Simulation summary

| Formula | Symmetry | Functional | Remark | Energy of mixing from Bi2Te3 and Bi2Se3 in the R-3m structure [meV/atom] |
|---|---|---|---|---|
| Bi4Te5Se | R3m | PBE+D3(BJ) | doubtful: the cell and its end members may not have kept one structure | 9.106 |
| Bi4Te3Se3 | R-3m | LDA | doubtful: the cell and its end members may not have kept one structure | 8.311 |